* gas-phase ligand exchange Ru(EtCp)2 + AlH3 → RuH(EtCp) + AlH2(EtCp): r2SCAN-D4//ωB97X-D3(BJ) (remark: not checked against measurements) 298 K enthalpy of the transition structure for elementary step 1 of 2 on the singlet PES relative to infinitely separated reactants 49.4 kJ/mol
* IrO(Me-amd) adsorbed on Ir(111), Me-amd: N,N'-dimethylacetamidinate: rev-vdW-DF2 net QTAIM charge on the adsorbate -0.10 e, adsorption-induced work function shift Δφ for a surface area of 1.03 nm² per adsorbate -1.46 eV, highest unscaled harmonic adsorbate frequency ω_max 3063 cm^-1
* H interstitial near the interfaces of HfO2 on SiO2 on Si(110), 2.7 Å into the amorphous SiO2 from interface 3, the second interface of SiO2 with HfO2, bonded to 1 O at charge +1, bonded to 2 Hf at charge -1: HSE06 (remark: one site in one model; shallow levels aren't counted; its depth differs with its charge) stable defect charge at EF − EV = 0, with EV that of Si 1 e, stable charge state at the Si CBM -1 e
* dissociative electron attachment to gas-phase Pd(CO)4 producing Pd(CO)3⁻ and CO: ωB97M-V//ωB97X-D3(BJ) (remark: not checked against measurements) reaction threshold energy from thermochemistry at 0 K -0.23 eV
* Si0.5Ge0.5(100)(2×1) surface with one hydrogen atom bonded to each end of every dimer, O atom (bonded to 2 Si of the surface) of reacted RuO4 (split into O3Ru (on Ge and Si) and O (on Si)), adsorbate coverage of 0.82 per nm²: r2SCAN ΔSCF on r2SCAN+rVV10 geometries (remark: not checked against measurements; one random arrangement of the alloy; other products may be lower) O 1s core-level shift with respect to Ru-bound O in gaseous RuO4 -3.51 eV, initial-state contribution to the O 1s core-level shift relative to O bonded to Ru in gas-phase RuO4 -2.33 eV, final-state contribution to the O 1s core-level shift relative to O bonded to Ru in gas-phase RuO4 -1.18 eV
* wurtzite AlN (P63mc), Zr on Al's site, charge +1, no free-carrier scattering, averaged over directions: HSE06 (partly with r2SCAN force constants) + T-matrix and Boltzmann transport (remark: the same calculation in r2SCAN missed its lab check on dopants that give free carriers; the defect's scattering is probably a little low) critical defect density nc for a 10% loss of lattice thermal conductivity (LTC) at 300 K 3.1e+18 cm^-3, critical defect density nc for a 50% loss of lattice thermal conductivity (LTC) at 300 K 5.9e+19 cm^-3
* a-InGaZnO4 (cooling rate 3 K/ps), O atom (of a hydroxyl; neighbours Zn at 1.97 Å (which has 4 O), Zn at 2.05 Å (4 O), In at 2.23 Å (6 O); H at 0.988 Å; 0.99 Å from the defect) at interstitial H (charge +1; as a hydroxyl; nearest metals In at 2.3 Å, Zn at 2.4 Å, Zn at 2.4 Å, Ga at 2.7 Å and In at 2.8 Å), 1 eV line broadening, absolute energy scale set by the measured peak of ZnO: r2SCAN with half a core hole (remark: not checked against measurements; a learned potential made the glass; includes a lasting rearrangement of the glass) O K-edge σ_abs at peak 1 of 3 0.58 Mb, cross section at the 2nd of 3 maxima in the O K-edge NEXAFS 1.04 Mb, absolute height of the 3rd of 3 oxygen K-edge absorption peaks 1.29 Mb
* gas-phase reaction Nb(N(CH3)2)5 → NbH(N(CH3)2)4 + CH3NCH2: r2SCAN+rVV10//PBE0-D3(BJ) (remark: not checked against measurements) molar reaction enthalpy at 298 K 167.8 kJ/mol
* amorphous Ga-Zn oxide (Ga:Zn = 1:2), O atom (neighbours Ga at 1.83 Å (which has 3 O), Zn at 2.00 Å (4 O), Zn at 2.07 Å (4 O), Ga at 2.13 Å (5 O); 2.98 Å from the defect) at an O vacancy (charge +1; the missing O was bonded to 2 Ga and 1 Zn; nearest metals Ga at 1.7 Å, Ga at 1.7 Å, Zn at 2.2 Å, Zn at 2.7 Å and Zn at 3.6 Å): r2SCAN (remark: a learned potential made the glass; this form is never the stable one in HSE06) s contribution to the local spin moment in the PAW sphere 0.003 electrons, p-electron spin moment of the atom within its PAW sphere 0.072 electrons
* rhodium silicide (Pnma, #62): PBEsol + non-self-consistent spin-orbit coupling on rescaled r2SCAN geometries (remark: not checked against measurements) ballistic conductance per cross-sectional area of the bulk crystal for [100] transport at 300 K 0.118 ×10¹⁵ S/m²
* monoclinic (P21/c) HfO2 with La on 3.12% of the cation sites, Sc on 3.12% of the cation sites and compensating vacancies on 1.56% of the O sites, stress-free, one quasi-random Hf30LaScO63 cell: HSE06 (remark: not checked against measurements) min(apc, bpc, cpc) 5.140 angstrom, pseudocubic lattice parameter bpc, with apc ≤ bpc ≤ cpc 5.189 angstrom, largest pseudocubic lattice parameter 5.312 angstrom
* HfO2:Y (12.5 cat%) in the monoclinic P21/c phase with compensating V_O on 3.12% of sites, fully relaxed Hf28Y4O62 supercell, one special quasi-random structure: LDA average low-frequency dielectric constant at constant strain 17.2, smallest principal component of the clamped static dielectric tensor 14.8, ε2^S (static, ε1^S ≤ ε2^S ≤ ε3^S, principal values) 17.5, largest principal static dielectric constant at fixed strain 19.2